{"formula": "hydroxylated monoclinic HfO2(-111) with 2.3 terminal and 2.3 bridging OH per nm², after adsorption of 0.8 HCl per nm²", "case": "reaction HCl(g) → HCl(surface, split or whole), A = 1.31 nm² per surface cell", "xc": "rev-vdW-DF2//r2SCAN+rVV10", "remark": "not checked against measurements", "integral reaction energy at this coverage, averaged from zero coverage [eV]": -1.71}
{"formula": "initially bare β-Si3N4(10-10), after adsorbing 2.3 HF per nm²", "case": "reaction HF(g) → HF(surface, split or whole), 1.32 nm² cell", "xc": "RPBE//r2SCAN+rVV10", "remark": "not checked against measurements; a rebuilt layer, which a real surface needn't reach", "integral reaction energy at this coverage, averaged from zero coverage [eV]": -4.28, "mean energy of reaction for raising the coverage from 1.5 per nm² to this value [eV]": -4.39}
{"formula": "clean Ir(111) surface after uptake of 3.9 Br atoms/nm²", "case": "reaction HBr(g) → Br(surface) + 1/2 H2(g), A = 0.76 nm² per surface cell", "xc": "RPBE//r2SCAN+rVV10", "remark": "r2SCAN+rVV10 missed its lab check", "integral reaction energy at this coverage, averaged from zero coverage [eV]": -0.68}
{"formula": "hydroxylated rutile SnO2(110), with 4.7 terminal OH and 4.7 bridging OH per nm², after replacing 0.8 OH per nm² by Cl", "case": "reaction OH(surface) + 1/2 Cl2(g) → Cl(surface) + 1/2 O2(g) + 1/2 H2(g), A = 1.29 nm² per surface cell", "xc": "HSE06//r2SCAN+rVV10", "remark": "not checked against measurements; sensitive to the slab's thickness", "integral reaction energy at this coverage, averaged from zero coverage [eV]": 1.25}
{"formula": "O adsorbed on clean TiN(100), coverage 11.2 nm⁻²", "case": "reaction 1/2 O2(g) → O(surface), A = 0.71 nm² per surface cell", "xc": "RPBE//r2SCAN+rVV10", "remark": "not checked against measurements; a rebuilt layer, which a real surface needn't reach; the slab may be too thin", "integral reaction energy at this coverage, averaged from zero coverage [eV]": -2.82, "mean energy of reaction for raising the coverage from 8.4 per nm² to this value [eV]": -2.56}
{"formula": "rearranged form of amorphous InGaZnO4 with OH, after replacing 6.9 OH per nm² by Br", "case": "reaction OH(surface) + 1/2 Br2(g) → Br(surface) + 1/2 O2(g) + 1/2 H2(g), 1.16 nm² cell", "xc": "r2SCAN+rVV10", "remark": "not checked against measurements; a rebuilt layer, which a real surface needn't reach; one patch of a glass that a learned potential made", "integral reaction energy at this coverage, averaged from zero coverage [eV]": 1.41}
{"formula": "HCl-covered hydroxylated α-Al2O3(0001) (bridging OH 15.3 nm⁻², HCl 1.5 nm⁻²)", "case": "reaction HCl(g) → HCl(surface, split or whole), A = 1.37 nm² per surface cell", "xc": "RPBE//r2SCAN+rVV10", "remark": "not checked against measurements", "integral reaction energy at this coverage, averaged from zero coverage [eV]": -0.43, "mean energy of reaction for raising the coverage from 0.7 per nm² to this value [eV]": -0.32}
{"formula": "initially bare AlN(10-10), after replacing 3.2 N per nm² by 3 Br each", "case": "reaction N(surface) + 3 HBr(g) → 3 Br(surface) + NH3(g), 0.93 nm² cell", "xc": "r2SCAN+rVV10", "remark": "not checked against measurements; a rebuilt layer, which a real surface needn't reach", "integral reaction energy at this coverage, averaged from zero coverage [eV]": -3.93, "mean energy of reaction for raising the coverage from 2.2 per nm² to this value [eV]": -1.94}
{"formula": "clean Al(110) surface after uptake of 6.7 N atoms/nm²", "case": "reaction NH3(g) → N(surface) + 3/2 H2(g), A = 0.90 nm² per surface cell", "xc": "RPBE//r2SCAN+rVV10", "remark": "r2SCAN+rVV10 missed its lab check; a rebuilt layer, which a real surface needn't reach", "integral reaction energy at this coverage, averaged from zero coverage [eV]": -0.37}
{"formula": "rearranged form of α-cristobalite SiO2(101) with NH2, after replacing 0.6 NH2 per nm² by Cl", "case": "reaction NH2(surface) + 1/2 Cl2(g) → Cl(surface) + 1/2 N2(g) + H2(g), A = 1.63 nm² per surface cell", "xc": "rev-vdW-DF2//r2SCAN+rVV10", "remark": "not checked against measurements; the surface is metastable, as it has a lower form", "integral reaction energy at this coverage, averaged from zero coverage [eV]": -0.25}
{"formula": "clean Mo(110) surface after uptake of 14.3 F atoms/nm²", "case": "reaction 1/2 F2(g) → F(surface), A = 0.84 nm² per surface cell", "xc": "rev-vdW-DF2//r2SCAN+rVV10", "remark": "r2SCAN+rVV10 missed its lab check", "integral reaction energy at this coverage, averaged from zero coverage [eV]": -3.95, "mean energy of reaction for raising the coverage from 10.7 per nm² to this value [eV]": -3.76}
{"formula": "4H-SiC(0001), with one H on each top Si atom, after adsorbing 1.0 HCl per nm²", "case": "reaction HCl(g) → HCl(surface, split or whole), 0.98 nm² cell", "xc": "HSE06//r2SCAN+rVV10", "remark": "r2SCAN+rVV10 missed its lab check on metals; a rebuilt layer, which a real surface needn't reach; on the hexagonally stacked one of this polytype's two terraces", "integral reaction energy at this coverage, averaged from zero coverage [eV]": 0.65}
{"formula": "rearranged hydroxylated hexagonal La2O3(0001) surface with OH groups, after substitution of Cl for 2.5 OH per nm²", "case": "reaction OH(surface) + HCl(g) → Cl(surface) + H2O(g), A = 1.20 nm² per surface cell", "xc": "HSE06//r2SCAN+rVV10", "remark": "not checked against measurements", "integral reaction energy at this coverage, averaged from zero coverage [eV]": -1.08, "mean energy of reaction for raising the coverage from 0.8 per nm² to this value [eV]": -0.93}
{"formula": "initially bare monoclinic ZrO2 (-111) surface after exchanging 3.0 O nm⁻² for 2 Br apiece", "case": "reaction O(surface) + 2 HBr(g) → 2 Br(surface) + H2O(g), A = 1.33 nm² per surface cell", "xc": "HSE06//r2SCAN+rVV10", "remark": "not checked against measurements", "integral reaction energy at this coverage, averaged from zero coverage [eV]": -1.51, "mean energy of reaction for raising the coverage from 1.5 per nm² to this value [eV]": -1.02}
{"formula": "Ru(0001)-(2×2)-O (0.25 ML, hcp sites) after adsorption of 4.0 Cl/nm²", "case": "reaction 1/2 Cl2(g) → Cl(surface), A = 1.01 nm² per surface cell", "xc": "r2SCAN+rVV10", "remark": "this method missed its lab check; a rebuilt layer, which a real surface needn't reach", "integral reaction energy at this coverage, averaged from zero coverage [eV]": -2.37}
{"formula": "clean Cu(110) surface after uptake of 2.8 N atoms/nm²", "case": "reaction 1/2 N2(g) → N(surface), A = 0.72 nm² per surface cell", "xc": "r2SCAN+rVV10", "remark": "this method missed its lab check", "integral reaction energy at this coverage, averaged from zero coverage [eV]": 0.60, "mean energy of reaction for raising the coverage from 1.4 per nm² to this value [eV]": 0.44}